monoclinic ordered MgSnAs0.5P1.5 (C2) by r2SCAN+rVV10 → mean atomic volume 25.4 A^3/atom
hexagonal Sc2Nb2AlC3 (P63/mmc) by GGA-PBEsol → incompressibility 158 GPa
tetragonal K2CdSnTe4 (I-4) by r²SCAN → mean atomic volume 40.2 A^3/atom
triclinic SrNi7Co6O18 (P-1) by r2SCAN+U → total magnetic moment per atom 0.00 μ_B/atom
RbTaTeO6 (Imma) by r²SCAN → G 94 GPa, Young's modulus (Y) 226 GPa
orthorhombic SrPbAl4O8 (Pmn21) by r²SCAN → formation enthalpy -3.00 eV per atom
trigonal ScGe3Te6 (P312) by r²SCAN → total magnetic moment per atom 0.00 μ_B/atom
Bi2O2(TeO3) (C2/c) by r2SCAN+rVV10 → D_calc 8.01 g/cm³, E_compound − E_competing phases -9 meV atom⁻¹, cohesive energy 4.05 eV per atom [experimental value: Bi2O2(TeO3) (smirnite, Aem2): density 7.78 g/cm³ (specific gravity)]
orthorhombic LiMgMn2GeAs (Pmm2) by r²SCAN → total magnetic moment per atom 0.00 μ_B/atom
TlAg2Ga3Al4Se12 (P21) by r²SCAN → mean atomic volume 26.1 A^3/atom
tetragonal MgSnBi2 (I-42d) by r²SCAN → incompressibility 34 GPa
triclinic Ti2P4O13S (P1) by r2SCAN+rVV10 → D_calc 2.85 g/cm³, E_compound − E_competing phases 95 meV atom⁻¹, cohesive energy 5.69 eV per atom
Y2Cu3Zn8Al6 (R-3m) by r²SCAN → D_calc 5.95 g/cm³, cohesive energy 3.13 eV per atom, D(EF) 0.181 per eV per atom
SrPbMnUO6 (Pc) by r2SCAN+U (remark: the magnetic order is undecided) → largest atomic magnetic moment 4.20 Bohr magnetons, net magnetization 0.41 T, ferromagnetic stabilization energy relative to the lowest competing magnetic order 0.0 meV per magnetic atom
PbTa2O6 (R-3m) by HSE → calculated energy band gap 4.51 eV
NdBiBr (P4/nmm) by r2SCAN+rVV10 → largest plasma energy ħω_p along any direction 4.86 eV, range of the plasma energy ħω_p over all directions (highest minus lowest) 3.76 eV
tetragonal Li3Be3As2P (P4/nmm), temperature: 300 by Boltzmann equation in the hybrid HSE06 → average κL at 300 K (HSE06, BTE) 7.00 W/mK, lowest directional lattice thermal conductivity at 300 K from the Boltzmann transport equation with HSE06 2.32 W/mK, HSE06 Boltzmann-transport lattice thermal conductivity anisotropy (highest/lowest direction) at 300 K 4.03, mean relative phonon linewidth at 300 K (BTE, HSE06) 2.67 %, HSE06 BTE fraction of phonon thermal conductivity arising from intermode tunneling at 300 K 4.84 %
rhombohedral LiMnScTi3O8 (R3m) by r²SCAN → total magnetic moment per atom 0.00 μ_B/atom
orthorhombic ZnSnN2 (Pmc21) by HSE06 with spin-orbit coupling where it matters, over all directions → electron effective mass 0.13 m_e
monoclinic Tl2Ta4O11(111) surface (C2/c) by r²SCAN → surface energy σ 0.93 J/m^2
triclinic Mg8TiSn7N16 (P1) by r²SCAN → total magnetic moment per atom 0.00 μ_B/atom
trigonal Sb4Te2Se (P-3m1) by r2SCAN+rVV10 → D_calc 5.97 g/cm³, E_compound − E_competing phases 20 meV atom⁻¹, cohesive energy 2.80 eV per atom, D(EF) 0.01 per eV per atom
orthorhombic Mn3GeO8 (Cmmm) by Slack's formula on r2SCAN's elastic constants → lattice thermal conductivity estimated with the Slack equation at 300 K 20.5 W/mK
InWO4 (C2/m), (20-1) surface by r2SCAN+U → ionisation energy 5.53 eV